Calculated properties

r2SCAN gives an O atom (bonded to 3 In and 1 Zn; 2.80 Å from the defect) at interstitial H (charge -1; as H on metal; nearest metals In at 1.8 Å, Zn at 2.0 Å, Zn at 2.5 Å, Ga at 3.2 Å and Zn at 3.2 Å) in a-InGaZnO4 (cooling rate 270 K/ps) (remark: such values missed their lab check; a learned potential made the glass; usually not the lowest form at this charge; includes a lasting rearrangement of the glass) a ¹⁷O quadrupolar coupling constant C_Q of -1.71 MHz and an EFG tensor asymmetry of 0.71.